Relaxed structures from a DFT study of Pt on Nb's site at the 1/2⟨111⟩ edge dislocation in Nb (Im-3m)

They can include metastable forms and reference structures, such as a clean host or a free molecule. Learned potentials proposed many of the starting structures, and made any amorphous part.

The defect in the dipole's cell (Nb413Pt), relaxed in PBEsol with the first 233 atoms held:
414
Lattice="32.6508 0 0 0.5205 27.8185 -2.6723 0 0 8.0168" pbc="T T T"
Nb 3.41 17.716 -1.375
Nb 6.192 17.789 -1.361
Nb 11.879 22.409 -1.353
Nb 14.924 26.809 -1.356
Nb 11.954 26.943 -1.353
Nb 9.033 27.004 -1.351
Nb 8.995 17.804 -1.336
Nb 11.789 17.762 -1.32
Nb 3.279 22.367 -1.34
Nb 6.155 22.422 -1.344
Nb 9.017 22.437 -1.348
Nb 3.171 26.859 -1.346
Nb 6.121 26.969 -1.348
Nb 3.302 5.685 -0.053
Nb 6.39 5.885 -0.086
Nb 30.233 0.993 -0.014
Nb 0.581 1.146 -0.026
Nb 15.481 1.141 0.003
Nb 3.584 1.307 -0.032
Nb 12.477 1.31 0.004
Nb 6.557 1.438 -0.029
Nb 9.505 1.443 -0.002
Nb 21.5 5.403 -0.008
Nb 24.36 5.384 -0.013
Nb 27.224 5.407 -0.016
Nb 18.624 5.462 0.002
Nb 30.104 5.469 -0.021
Nb 0.351 5.561 -0.037
Nb 15.724 5.557 0.021
Nb 12.765 5.692 0.037
Nb 16.091 10.279 -0.03
Nb 32.67 10.267 0.012
Nb 2.693 10.448 0
Nb 13.425 10.468 -0.014
Nb 5.356 10.669 -0.003
Nb 10.761 10.688 -0.009
Nb 8.059 10.792 -0.005
Nb 2.559 15.285 -0.034
Nb 13.566 15.306 0.016
Nb 5.293 15.411 -0.029
Nb 10.831 15.423 0.014
Nb 8.061 15.461 -0.008
Nb 5.227 20.105 -0.019
Nb 8.063 20.132 -0.009
Nb 10.899 20.116 -0.001
Nb 2.25 24.59 0.007
Nb 13.863 24.626 -0.031
Nb 5.172 24.683 -0.001
Nb 8.065 24.728 -0.011
Nb 10.952 24.707 -0.021
Nb 9.659 5.895 0.06
Nb 4.67 8.166 1.25
Nb 7.227 8.385 1.241
Nb 20.5 3.145 1.339
Nb 23.394 3.094 1.328
Nb 26.281 3.11 1.319
Nb 17.57 3.249 1.349
Nb 29.187 3.184 1.31
Nb 32.135 3.3 1.299
Nb 2.482 3.455 1.286
Nb 5.515 3.633 1.29
Nb 8.533 3.694 1.328
Nb 20.587 7.726 1.312
Nb 23.418 7.691 1.316
Nb 26.255 7.699 1.328
Nb 29.085 7.746 1.334
Nb 17.778 7.8 1.318
Nb 31.895 7.833 1.331
Nb 15.009 7.916 1.344
Nb 2.006 7.959 1.305
Nb 1.711 12.812 1.332
Nb 4.395 12.996 1.317
Nb 12.624 12.958 1.338
Nb 7.131 13.103 1.322
Nb 9.905 13.091 1.343
Nb 4.333 17.747 1.3
Nb 7.125 17.8 1.319
Nb 9.928 17.796 1.343
Nb 4.239 22.39 1.33
Nb 7.11 22.431 1.327
Nb 9.97 22.432 1.323
Nb 12.837 22.391 1.317
Nb 1.178 26.762 1.334
Nb 4.16 26.903 1.324
Nb 12.938 26.906 1.319
Nb 7.095 26.991 1.324
Nb 10.002 26.994 1.32
Nb 14.587 3.4 1.363
Nb 11.556 3.588 1.361
Nb 12.324 8.103 1.392
Nb 9.76 8.363 1.449
Nb 12.713 17.734 1.354
Nb 1.583 1.199 2.643
Nb 4.579 1.356 2.639
Nb 7.54 1.46 2.65
Nb 31.067 5.497 2.647
Nb 1.327 5.598 2.631
Nb 4.307 5.744 2.611
Nb 7.445 5.911 2.619
Nb 16.988 10.227 2.637
Nb 3.465 15.334 2.638
Nb 6.213 15.436 2.649
Nb 3.344 20.066 2.65
Nb 11.918 24.685 2.648
Nb 31.23 1.042 2.654
Nb 16.484 1.085 2.673
Nb 13.477 1.254 2.675
Nb 10.491 1.409 2.674
Nb 19.585 5.438 2.669
Nb 22.454 5.392 2.662
Nb 25.314 5.388 2.658
Nb 28.182 5.424 2.655
Nb 16.697 5.521 2.687
Nb 13.761 5.641 2.702
Nb 10.708 5.841 2.738
Nb 0.913 10.322 2.68
Nb 14.311 10.4 2.653
Nb 3.578 10.52 2.668
Nb 11.655 10.622 2.663
Nb 6.257 10.727 2.669
Nb 8.96 10.781 2.669
Nb 11.748 15.392 2.689
Nb 8.987 15.458 2.673
Nb 6.172 20.118 2.656
Nb 9.008 20.131 2.667
Nb 11.842 20.102 2.672
Nb 3.228 24.626 2.676
Nb 6.139 24.705 2.668
Nb 9.026 24.729 2.659
Nb 5.519 8.267 3.889
Nb 21.468 3.121 4.008
Nb 24.356 3.092 3.997
Nb 27.246 3.13 3.988
Nb 18.552 3.208 4.018
Nb 30.165 3.218 3.98
Nb 0.478 3.348 3.967
Nb 15.587 3.345 4.031
Nb 3.492 3.516 3.958
Nb 12.568 3.525 4.036
Nb 6.523 3.672 3.973
Nb 9.539 3.677 4.014
Nb 21.529 7.71 3.985
Nb 24.364 7.689 3.992
Nb 27.2 7.711 4.003
Nb 18.711 7.77 3.987
Nb 30.025 7.771 4.008
Nb 0.172 7.871 3.996
Nb 15.926 7.873 4.006
Nb 2.905 8.016 3.965
Nb 13.208 8.029 4.043
Nb 8.07 8.384 3.988
Nb 2.602 12.876 4
Nb 13.518 12.897 4.004
Nb 5.299 13.046 3.986
Nb 8.057 13.111 4.001
Nb 10.819 13.059 4.019
Nb 5.261 17.772 3.977
Nb 8.06 17.805 4
Nb 10.86 17.782 4.021
Nb 5.198 22.408 4.001
Nb 8.063 22.436 3.999
Nb 10.923 22.423 3.994
Nb 2.176 26.812 4.002
Nb 5.144 26.94 3.997
Nb 13.928 26.86 3.991
Nb 8.065 27.003 3.995
Nb 10.976 26.972 3.992
Nb 10.613 8.295 4.126
Nb 17.484 1.03 5.343
Nb 32.231 1.093 5.322
Nb 14.479 1.197 5.348
Nb 2.585 1.254 5.315
Nb 5.571 1.402 5.312
Nb 11.483 1.362 5.349
Nb 8.523 1.462 5.334
Nb 20.543 5.418 5.339
Nb 23.407 5.386 5.333
Nb 26.268 5.395 5.329
Nb 29.142 5.445 5.326
Nb 32.032 5.528 5.313
Nb 2.31 5.639 5.299
Nb 5.342 5.82 5.266
Nb 15.199 10.337 5.321
Nb 1.804 10.383 5.349
Nb 12.541 10.544 5.335
Nb 4.464 10.599 5.34
Nb 9.86 10.743 5.339
Nb 7.158 10.771 5.339
Nb 4.376 15.377 5.312
Nb 7.136 15.454 5.328
Nb 4.285 20.088 5.324
Nb 7.117 20.128 5.332
Nb 9.954 20.126 5.343
Nb 12.782 20.083 5.344
Nb 4.203 24.656 5.346
Nb 7.102 24.72 5.337
Nb 9.988 24.722 5.328
Nb 12.888 24.658 5.317
Nb 17.661 5.49 5.352
Nb 14.746 5.596 5.37
Nb 11.752 5.76 5.393
Nb 8.58 5.912 5.356
Nb 31.768 10.217 5.36
Nb 9.91 15.445 5.353
Nb 12.66 15.353 5.362
Nb 31.147 3.257 6.648
Nb 1.477 3.4 6.634
Nb 4.504 3.579 6.631
Nb 3.794 8.084 6.621
Nb 6.368 8.347 6.551
Nb 22.432 3.104 6.676
Nb 25.318 3.097 6.667
Nb 19.529 3.174 6.687
Nb 28.215 3.155 6.657
Nb 16.581 3.294 6.699
Nb 13.58 3.459 6.709
Nb 10.547 3.64 6.699
Nb 7.53 3.692 6.659
Nb 19.647 7.746 6.658
Nb 22.473 7.699 6.658
Nb 25.31 7.691 6.669
Nb 28.143 7.726 6.677
Nb 16.848 7.834 6.669
Nb 30.961 7.8 6.679
Nb 1.093 7.912 6.66
Nb 14.101 7.968 6.701
Nb 8.903 8.386 6.742
Nb 14.409 12.833 6.669
Nb 3.497 12.938 6.667
Nb 11.725 13.014 6.689
Nb 6.211 13.083 6.66
Nb 8.982 13.107 6.681
Nb 11.458 8.194 6.768
Nb 25.284 17.044 -1.362
Nb 27.973 17.23 -1.365
Nb 30.644 17.425 -1.372
Nb 0.672 17.586 -1.379
Nb 23.837 21.827 -1.351
Nb 20.63 22.085 -1.388
Nb 17.651 22.245 -1.38
Nb 14.753 22.343 -1.362
Nb 20.941 26.463 -1.363
Nb 17.935 26.643 -1.361
Nb 22.559 17.098 -1.344
Nb 19.91 17.318 -1.335
Nb 17.243 17.505 -1.329
Nb 14.542 17.657 -1.318
Nb 27.125 22.001 -1.306
Nb 30.136 22.174 -1.324
Nb 33.045 22.284 -1.333
Nb 23.894 26.34 -1.349
Nb 26.829 26.392 -1.327
Nb 29.817 26.551 -1.327
Nb 32.828 26.713 -1.334
Nb 21.829 19.596 -0.103
Nb 24.352 0.808 -0.008
Nb 21.445 0.85 -0.004
Nb 27.265 0.866 -0.011
Nb 18.486 0.977 -0.002
Nb 21.575 10.05 -0.038
Nb 24.371 10.02 -0.018
Nb 27.17 10.046 0.005
Nb 18.807 10.141 -0.041
Nb 29.943 10.133 0.015
Nb 24.379 14.719 -0.019
Nb 21.627 14.793 -0.028
Nb 27.135 14.78 -0.007
Nb 29.836 14.935 -0.021
Nb 18.931 14.957 -0.01
Nb 16.258 15.137 0.004
Nb 32.513 15.113 -0.029
Pt 24.387 19.261 -0.021
Nb 19.216 19.827 -0.035
Nb 29.555 19.798 0.006
Nb 32.264 19.936 -0.019
Nb 2.407 20.038 -0.025
Nb 16.507 19.964 -0.008
Nb 13.717 20.06 0
Nb 22.88 24.108 -0.036
Nb 25.874 24.095 0.012
Nb 19.833 24.317 -0.046
Nb 28.919 24.285 0.023
Nb 16.818 24.501 -0.042
Nb 31.936 24.463 0.019
Nb 26.945 19.572 0.071
Nb 23.449 12.373 1.308
Nb 26.222 12.384 1.334
Nb 20.692 12.45 1.295
Nb 28.974 12.476 1.341
Nb 17.98 12.592 1.305
Nb 31.682 12.631 1.338
Nb 15.301 12.771 1.319
Nb 23.481 17.053 1.326
Nb 26.207 17.085 1.308
Nb 20.796 17.252 1.331
Nb 28.861 17.293 1.303
Nb 18.13 17.45 1.343
Nb 31.532 17.479 1.3
Nb 1.582 17.633 1.293
Nb 24.899 21.823 1.311
Nb 21.627 22.022 1.277
Nb 18.622 22.204 1.297
Nb 1.359 22.313 1.336
Nb 15.717 22.316 1.307
Nb 24.869 26.336 1.333
Nb 21.931 26.411 1.312
Nb 27.818 26.438 1.348
Nb 18.937 26.587 1.31
Nb 30.817 26.604 1.342
Nb 15.924 26.758 1.313
Nb 15.452 17.61 1.353
Nb 28.122 22.057 1.36
Nb 31.108 22.214 1.353
Nb 22.702 19.497 2.494
Nb 22.503 10.033 2.639
Nb 19.723 10.1 2.631
Nb 30.729 14.993 2.648
Nb 0.758 15.171 2.641
Nb 20.121 19.753 2.617
Nb 0.543 19.972 2.648
Nb 20.85 24.241 2.636
Nb 17.82 24.443 2.628
Nb 14.842 24.591 2.639
Nb 22.418 0.825 2.669
Nb 25.317 0.815 2.661
Nb 19.48 0.927 2.668
Nb 28.245 0.902 2.66
Nb 25.304 10.019 2.662
Nb 28.099 10.066 2.682
Nb 30.859 10.172 2.687
Nb 22.527 14.733 2.655
Nb 25.297 14.725 2.659
Nb 28.052 14.811 2.664
Nb 19.822 14.894 2.657
Nb 17.148 15.075 2.672
Nb 14.466 15.253 2.685
Nb 25.233 19.402 2.727
Nb 27.773 19.64 2.707
Nb 30.441 19.845 2.673
Nb 17.417 19.926 2.662
Nb 14.648 20.032 2.674
Nb 23.88 24.093 2.655
Nb 26.891 24.155 2.683
Nb 29.928 24.346 2.697
Nb 32.93 24.51 2.687
Nb 22.741 21.914 3.946
Nb 21.605 12.411 3.969
Nb 24.374 12.367 3.989
Nb 27.146 12.402 4.012
Nb 18.877 12.537 3.974
Nb 29.882 12.522 4.014
Nb 16.191 12.708 3.986
Nb 32.576 12.69 4.009
Nb 24.382 17.038 3.991
Nb 21.688 17.174 4.004
Nb 27.08 17.155 3.978
Nb 19.024 17.385 4.009
Nb 29.748 17.359 3.977
Nb 32.422 17.535 3.967
Nb 16.354 17.56 4.023
Nb 2.492 17.676 3.967
Nb 13.631 17.697 4.027
Nb 26.007 21.899 4.039
Nb 19.632 22.143 3.971
Nb 29.123 22.114 4.019
Nb 32.08 22.249 4.013
Nb 2.32 22.343 4.005
Nb 16.68 22.28 3.977
Nb 13.794 22.37 3.987
Nb 22.913 26.368 3.989
Nb 25.85 26.356 4.012
Nb 19.938 26.529 3.98
Nb 28.818 26.498 4.02
Nb 16.929 26.702 3.985
Nb 31.823 26.66 4.013
Nb 23.544 19.409 5.247
Nb 23.385 0.811 5.338
Nb 26.288 0.836 5.333
Nb 20.465 0.886 5.339
Nb 29.236 0.946 5.331
Nb 23.438 10.02 5.319
Nb 26.239 10.03 5.342
Nb 20.647 10.071 5.305
Nb 17.894 10.181 5.307
Nb 23.459 14.729 5.321
Nb 26.232 14.723 5.324
Nb 20.712 14.827 5.318
Nb 28.944 14.874 5.328
Nb 18.039 15.015 5.34
Nb 31.622 15.052 5.318
Nb 1.656 15.231 5.311
Nb 21.005 19.67 5.281
Nb 18.33 19.874 5.315
Nb 31.353 19.897 5.327
Nb 1.473 20.008 5.318
Nb 15.578 19.999 5.343
Nb 24.875 24.088 5.338
Nb 21.863 24.177 5.311
Nb 18.825 24.382 5.296
Nb 15.827 24.548 5.306
Nb 29.025 10.094 5.358
Nb 15.364 15.195 5.353
Nb 28.654 19.724 5.371
Nb 27.903 24.214 5.359
Nb 30.934 24.407 5.365
Nb 1.268 24.554 5.354
Nb 26.074 19.479 5.486
Nb 22.528 12.389 6.646
Nb 19.781 12.489 6.645
Nb 25.3 12.37 6.671
Nb 28.061 12.44 6.687
Nb 17.083 12.649 6.655
Nb 30.783 12.576 6.686
Nb 0.818 12.753 6.679

The defect in the dipole's cell (Nb413Pt), relaxed in PBEsol with the first 234 atoms held:
414
Lattice="32.6508 0 0 0.5205 27.8185 -2.6723 0 0 8.0168" pbc="T T T"
Nb 6.192 17.789 -1.361
Nb 11.879 22.409 -1.353
Nb 14.924 26.809 -1.356
Nb 11.954 26.943 -1.353
Nb 9.033 27.004 -1.351
Nb 8.995 17.804 -1.336
Nb 11.789 17.762 -1.32
Nb 6.155 22.422 -1.344
Nb 9.017 22.437 -1.348
Nb 3.171 26.859 -1.346
Nb 6.121 26.969 -1.348
Nb 3.302 5.685 -0.053
Nb 6.39 5.885 -0.086
Nb 18.482 0.978 -0.004
Nb 0.581 1.146 -0.026
Nb 15.481 1.141 0.003
Nb 3.584 1.307 -0.032
Nb 12.477 1.31 0.004
Nb 6.557 1.438 -0.029
Nb 9.505 1.443 -0.002
Nb 21.5 5.403 -0.008
Nb 24.36 5.384 -0.013
Nb 27.224 5.407 -0.016
Nb 18.624 5.462 0.002
Nb 30.104 5.469 -0.021
Nb 0.351 5.561 -0.037
Nb 15.724 5.557 0.021
Nb 12.765 5.692 0.037
Nb 16.091 10.279 -0.03
Nb 32.67 10.267 0.012
Nb 2.693 10.448 0
Nb 13.425 10.468 -0.014
Nb 5.356 10.669 -0.003
Nb 10.761 10.688 -0.009
Nb 8.059 10.792 -0.005
Nb 13.566 15.306 0.016
Nb 5.293 15.411 -0.029
Nb 10.831 15.423 0.014
Nb 8.061 15.461 -0.008
Nb 5.227 20.105 -0.019
Nb 8.063 20.132 -0.009
Nb 10.899 20.116 -0.001
Nb 13.72 20.061 -0.001
Nb 13.863 24.626 -0.031
Nb 5.172 24.683 -0.001
Nb 8.065 24.728 -0.011
Nb 10.952 24.707 -0.021
Nb 9.659 5.895 0.06
Nb 4.67 8.166 1.25
Nb 7.227 8.385 1.241
Nb 20.5 3.145 1.339
Nb 23.394 3.094 1.328
Nb 26.281 3.11 1.319
Nb 17.57 3.249 1.349
Nb 29.187 3.184 1.31
Nb 32.135 3.3 1.299
Nb 2.482 3.455 1.286
Nb 5.515 3.633 1.29
Nb 8.533 3.694 1.328
Nb 20.587 7.726 1.312
Nb 23.418 7.691 1.316
Nb 26.255 7.699 1.328
Nb 29.085 7.746 1.334
Nb 17.778 7.8 1.318
Nb 31.895 7.833 1.331
Nb 15.009 7.916 1.344
Nb 2.006 7.959 1.305
Nb 15.299 12.77 1.318
Nb 4.395 12.996 1.317
Nb 12.624 12.958 1.338
Nb 7.131 13.103 1.322
Nb 9.905 13.091 1.343
Nb 4.333 17.747 1.3
Nb 7.125 17.8 1.319
Nb 9.928 17.796 1.343
Nb 4.239 22.39 1.33
Nb 7.11 22.431 1.327
Nb 9.97 22.432 1.323
Nb 12.837 22.391 1.317
Nb 1.178 26.762 1.334
Nb 15.924 26.755 1.314
Nb 4.16 26.903 1.324
Nb 12.938 26.906 1.319
Nb 7.095 26.991 1.324
Nb 10.002 26.994 1.32
Nb 14.587 3.4 1.363
Nb 11.556 3.588 1.361
Nb 12.324 8.103 1.392
Nb 9.76 8.363 1.449
Nb 12.713 17.734 1.354
Nb 1.583 1.199 2.643
Nb 4.579 1.356 2.639
Nb 7.54 1.46 2.65
Nb 31.067 5.497 2.647
Nb 1.327 5.598 2.631
Nb 4.307 5.744 2.611
Nb 7.445 5.911 2.619
Nb 16.988 10.227 2.637
Nb 3.465 15.334 2.638
Nb 6.213 15.436 2.649
Nb 14.843 24.587 2.638
Nb 11.918 24.685 2.648
Nb 31.23 1.042 2.654
Nb 16.484 1.085 2.673
Nb 13.477 1.254 2.675
Nb 10.491 1.409 2.674
Nb 19.585 5.438 2.669
Nb 22.454 5.392 2.662
Nb 25.314 5.388 2.658
Nb 28.182 5.424 2.655
Nb 16.697 5.521 2.687
Nb 13.761 5.641 2.702
Nb 10.708 5.841 2.738
Nb 0.913 10.322 2.68
Nb 14.311 10.4 2.653
Nb 3.578 10.52 2.668
Nb 11.655 10.622 2.663
Nb 6.257 10.727 2.669
Nb 8.96 10.781 2.669
Nb 14.467 15.253 2.684
Nb 11.748 15.392 2.689
Nb 8.987 15.458 2.673
Nb 6.172 20.118 2.656
Nb 9.008 20.131 2.667
Nb 11.842 20.102 2.672
Nb 3.228 24.626 2.676
Nb 6.139 24.705 2.668
Nb 9.026 24.729 2.659
Nb 5.519 8.267 3.889
Nb 21.468 3.121 4.008
Nb 24.356 3.092 3.997
Nb 27.246 3.13 3.988
Nb 18.552 3.208 4.018
Nb 30.165 3.218 3.98
Nb 0.478 3.348 3.967
Nb 15.587 3.345 4.031
Nb 3.492 3.516 3.958
Nb 12.568 3.525 4.036
Nb 6.523 3.672 3.973
Nb 9.539 3.677 4.014
Nb 21.529 7.71 3.985
Nb 24.364 7.689 3.992
Nb 27.2 7.711 4.003
Nb 18.711 7.77 3.987
Nb 30.025 7.771 4.008
Nb 0.172 7.871 3.996
Nb 15.926 7.873 4.006
Nb 2.905 8.016 3.965
Nb 13.208 8.029 4.043
Nb 8.07 8.384 3.988
Nb 2.602 12.876 4
Nb 13.518 12.897 4.004
Nb 5.299 13.046 3.986
Nb 8.057 13.111 4.001
Nb 10.819 13.059 4.019
Nb 13.632 17.699 4.026
Nb 5.261 17.772 3.977
Nb 8.06 17.805 4
Nb 10.86 17.782 4.021
Nb 5.198 22.408 4.001
Nb 8.063 22.436 3.999
Nb 10.923 22.423 3.994
Nb 13.797 22.369 3.985
Nb 2.176 26.812 4.002
Nb 5.144 26.94 3.997
Nb 13.928 26.86 3.991
Nb 8.065 27.003 3.995
Nb 10.976 26.972 3.992
Nb 10.613 8.295 4.126
Nb 17.484 1.03 5.343
Nb 32.231 1.093 5.322
Nb 14.479 1.197 5.348
Nb 2.585 1.254 5.315
Nb 5.571 1.402 5.312
Nb 11.483 1.362 5.349
Nb 8.523 1.462 5.334
Nb 20.543 5.418 5.339
Nb 23.407 5.386 5.333
Nb 26.268 5.395 5.329
Nb 29.142 5.445 5.326
Nb 32.032 5.528 5.313
Nb 2.31 5.639 5.299
Nb 5.342 5.82 5.266
Nb 17.893 10.18 5.306
Nb 15.199 10.337 5.321
Nb 1.804 10.383 5.349
Nb 12.541 10.544 5.335
Nb 4.464 10.599 5.34
Nb 9.86 10.743 5.339
Nb 7.158 10.771 5.339
Nb 4.376 15.377 5.312
Nb 7.136 15.454 5.328
Nb 4.285 20.088 5.324
Nb 7.117 20.128 5.332
Nb 9.954 20.126 5.343
Nb 12.782 20.083 5.344
Nb 4.203 24.656 5.346
Nb 7.102 24.72 5.337
Nb 9.988 24.722 5.328
Nb 12.888 24.658 5.317
Nb 17.661 5.49 5.352
Nb 14.746 5.596 5.37
Nb 11.752 5.76 5.393
Nb 8.58 5.912 5.356
Nb 9.91 15.445 5.353
Nb 12.66 15.353 5.362
Nb 31.147 3.257 6.648
Nb 1.477 3.4 6.634
Nb 4.504 3.579 6.631
Nb 3.794 8.084 6.621
Nb 6.368 8.347 6.551
Nb 22.432 3.104 6.676
Nb 25.318 3.097 6.667
Nb 19.529 3.174 6.687
Nb 28.215 3.155 6.657
Nb 16.581 3.294 6.699
Nb 13.58 3.459 6.709
Nb 10.547 3.64 6.699
Nb 7.53 3.692 6.659
Nb 19.647 7.746 6.658
Nb 22.473 7.699 6.658
Nb 25.31 7.691 6.669
Nb 28.143 7.726 6.677
Nb 16.848 7.834 6.669
Nb 30.961 7.8 6.679
Nb 1.093 7.912 6.66
Nb 14.101 7.968 6.701
Nb 8.903 8.386 6.742
Nb 14.409 12.833 6.669
Nb 3.497 12.938 6.667
Nb 11.725 13.014 6.689
Nb 6.211 13.083 6.66
Nb 8.982 13.107 6.681
Nb 11.458 8.194 6.768
Nb 25.292 17.044 -1.354
Nb 27.986 17.199 -1.364
Nb 30.65 17.414 -1.368
Nb 0.679 17.585 -1.379
Nb 3.413 17.715 -1.377
Nb 23.75 21.886 -1.383
Nb 20.612 22.094 -1.38
Nb 17.648 22.24 -1.373
Nb 14.754 22.341 -1.362
Nb 23.895 26.35 -1.358
Nb 20.93 26.482 -1.368
Nb 17.926 26.649 -1.363
Nb 22.596 17.134 -1.342
Nb 19.922 17.327 -1.339
Nb 17.256 17.508 -1.327
Nb 14.548 17.656 -1.319
Nb 27.012 21.935 -1.298
Nb 30.1 22.158 -1.326
Nb 33.045 22.287 -1.335
Nb 3.281 22.371 -1.342
Nb 26.833 26.378 -1.334
Nb 29.81 26.543 -1.329
Nb 32.821 26.71 -1.336
Nb 24.427 19.403 -0.069
Nb 21.886 19.601 -0.087
Nb 19.818 24.328 -0.052
Nb 24.357 0.808 -0.012
Nb 21.446 0.856 -0.009
Nb 27.266 0.86 -0.016
Nb 30.227 0.989 -0.017
Nb 21.572 10.049 -0.036
Nb 24.369 10.017 -0.018
Nb 27.169 10.045 0.006
Nb 18.806 10.14 -0.039
Nb 29.944 10.127 0.016
Nb 24.377 14.723 -0.016
Nb 27.144 14.749 -0.014
Nb 21.619 14.788 -0.025
Nb 29.845 14.924 -0.015
Nb 18.936 14.959 -0.008
Nb 16.261 15.137 0.004
Nb 32.52 15.108 -0.027
Nb 2.561 15.284 -0.034
Nb 19.242 19.82 -0.041
Nb 29.56 19.779 0.018
Nb 32.279 19.941 -0.021
Nb 2.411 20.042 -0.028
Nb 16.507 19.959 -0.008
Nb 22.857 24.142 -0.03
Nb 25.865 24.102 -0.002
Nb 28.895 24.26 0.015
Nb 16.812 24.5 -0.043
Nb 31.922 24.455 0.017
Nb 2.248 24.594 0.005
Nb 26.966 19.522 0.142
Nb 23.446 12.376 1.31
Nb 26.219 12.382 1.336
Nb 20.691 12.452 1.303
Nb 28.971 12.474 1.349
Nb 17.979 12.594 1.307
Nb 31.682 12.629 1.341
Nb 1.711 12.812 1.332
Nb 23.467 17.072 1.33
Nb 26.192 17.071 1.313
Nb 20.81 17.259 1.335
Nb 28.876 17.281 1.311
Nb 18.144 17.449 1.34
Nb 31.547 17.478 1.299
Nb 1.584 17.633 1.293
Nb 21.625 22.03 1.276
Nb 18.623 22.202 1.286
Nb 31.106 22.215 1.345
Nb 1.358 22.319 1.335
Nb 15.716 22.309 1.305
Nb 24.876 26.337 1.323
Nb 21.93 26.424 1.305
Nb 27.817 26.426 1.341
Nb 18.933 26.59 1.309
Nb 30.813 26.599 1.341
Nb 15.454 17.611 1.351
Nb 24.888 21.83 1.357
Nb 28.109 22.04 1.37
Nb 22.503 10.034 2.64
Nb 19.723 10.106 2.632
Nb 22.537 14.764 2.649
Nb 0.761 15.169 2.642
Nb 22.72 19.545 2.556
Nb 20.125 19.77 2.626
Nb 0.545 19.978 2.65
Nb 3.347 20.067 2.648
Nb 23.869 24.091 2.64
Nb 20.827 24.266 2.623
Nb 17.807 24.451 2.625
Nb 22.421 0.828 2.664
Nb 25.324 0.816 2.659
Nb 19.477 0.932 2.667
Nb 28.246 0.898 2.658
Nb 25.302 10.022 2.663
Nb 28.097 10.067 2.684
Nb 30.858 10.172 2.689
Nb 25.296 14.723 2.662
Nb 28.043 14.815 2.669
Nb 19.831 14.904 2.66
Nb 30.736 14.989 2.652
Nb 17.154 15.079 2.672
Pt 25.28 19.269 2.677
Nb 27.84 19.626 2.733
Nb 30.47 19.85 2.672
Nb 17.434 19.92 2.657
Nb 14.653 20.029 2.67
Nb 26.862 24.118 2.689
Nb 29.912 24.334 2.693
Nb 32.923 24.51 2.686
Nb 21.604 12.42 3.973
Nb 24.369 12.367 3.99
Nb 27.14 12.403 4.015
Nb 18.879 12.542 3.975
Nb 29.882 12.517 4.017
Nb 16.193 12.712 3.987
Nb 32.578 12.688 4.01
Nb 24.39 17.036 4
Nb 27.113 17.118 3.984
Nb 21.7 17.202 4.004
Nb 29.763 17.349 3.976
Nb 19.03 17.394 4.011
Nb 32.438 17.533 3.971
Nb 16.359 17.561 4.021
Nb 2.498 17.677 3.966
Nb 25.936 21.832 4.015
Nb 22.615 21.983 3.952
Nb 29.108 22.105 4.032
Nb 19.596 22.159 3.962
Nb 2.321 22.346 4.006
Nb 16.682 22.278 3.973
Nb 32.078 22.255 4.022
Nb 25.851 26.345 4.005
Nb 22.917 26.38 3.98
Nb 19.933 26.537 3.979
Nb 28.808 26.477 4.015
Nb 16.922 26.705 3.983
Nb 31.814 26.654 4.01
Nb 23.596 19.463 5.173
Nb 23.392 0.812 5.336
Nb 26.292 0.832 5.329
Nb 20.465 0.89 5.338
Nb 29.232 0.939 5.329
Nb 23.433 10.023 5.319
Nb 26.235 10.027 5.342
Nb 20.644 10.072 5.306
Nb 23.44 14.715 5.334
Nb 26.215 14.738 5.338
Nb 20.724 14.846 5.328
Nb 28.958 14.854 5.338
Nb 18.044 15.019 5.34
Nb 31.628 15.048 5.32
Nb 1.659 15.227 5.312
Nb 21.022 19.692 5.271
Nb 18.338 19.878 5.325
Nb 31.36 19.894 5.34
Nb 1.478 20.011 5.318
Nb 15.581 19.996 5.341
Nb 24.869 24.085 5.331
Nb 21.842 24.195 5.307
Nb 18.81 24.392 5.296
Nb 15.823 24.548 5.307
Nb 29.022 10.093 5.359
Nb 31.767 10.216 5.359
Nb 15.366 15.198 5.352
Nb 26.124 19.421 5.423
Nb 28.668 19.7 5.367
Nb 27.885 24.193 5.359
Nb 30.92 24.397 5.367
Nb 1.264 24.554 5.355
Nb 22.521 12.389 6.649
Nb 19.781 12.493 6.646
Nb 25.295 12.37 6.672
Nb 28.061 12.43 6.691
Nb 30.785 12.57 6.688
Nb 0.82 12.749 6.68
Nb 17.085 12.65 6.655
